- Ti3O4F (001) in Cmcm: DFT-PBEsol surface energy per unit area 0.51 J/m^2
- CaTa3ON5 in Iba2, (121) surface: DFT-r2SCAN surface energy per unit area 1.43 J/m^2
- MgGa2GeN4 (100) in Pmn21: DFT-r2SCAN surface energy per unit area 1.94 J/m^2
- AgCuHgGeTe4 (105) in I-4: r2SCAN+rVV10 surface energy per unit area 0.49 J/m^2
- La3CuN3 (001) in P4/mmm: DFT-r2SCAN surface energy per unit area 1.01 J/m^2
- MnFe3Ga (010) in P21/m: DFT-r2SCAN surface energy per unit area 1.91 J/m^2
- rhombohedral Lu6MoO12 (0001): DFT-r2SCAN surface energy per unit area 0.90 J/m^2
- Mo2TcSi (112) in P42/mmc: DFT-r2SCAN surface energy per unit area 2.65 J/m^2
- A15 Mo3Ge (100): DFT-r2SCAN surface energy per unit area 2.48 J/m^2
- Sr4Mn3O10 in Cmce, (113) surface: r2SCAN+U surface energy per unit area 1.05 J/m^2
- Ca3PbTe4 (210) in Pm-3m: r2SCAN+rVV10 surface energy per unit area 0.59 J/m^2
- La2MoO6 (101) in I-42m: DFT-r2SCAN surface energy per unit area 0.65 J/m^2
- Ag3Ge2Si3P6 (332) in I-43m: DFT-r2SCAN (remark: may be polar) surface energy per unit area 1.06 J/m^2
- SOF2 in P21/c, (001) surface: r2SCAN+rVV10 surface energy per unit area 0.10 J/m^2
- CuAgP4 (110) in Pc: DFT-r2SCAN (remark: may be polar) surface energy per unit area 0.70 J/m^2
- Ni4SiB (11-22) in P-6, no spin: DFT-r2SCAN surface energy per unit area 2.06 J/m^2
- hafnon (HfSiO4), (310) surface plane: DFT-r2SCAN surface energy per unit area 1.40 J/m^2
- Ca6CBi2O in Fm-3m, (110) surface: DFT-r2SCAN surface energy per unit area 0.82 J/m^2
- Ag2ZnSiTe4 (001) in I-42m: DFT-r2SCAN (remark: may be polar) surface energy per unit area 0.78 J/m^2
- Tc4GeSi (001) in P4/mmm: DFT-PBEsol surface energy per unit area 1.91 J/m^2
- CdIn2SiP4 (102) in I-42m: DFT-r2SCAN surface energy per unit area 0.76 J/m^2
- Nb5Se4 (110) in I4/m: DFT-r2SCAN surface energy per unit area 0.60 J/m^2
- MoSi2 (101) in Fddd: DFT-r2SCAN surface energy per unit area 1.91 J/m^2
- YCuZn2Te4 (11-20) in R3m: r2SCAN+rVV10 surface energy per unit area 0.56 J/m^2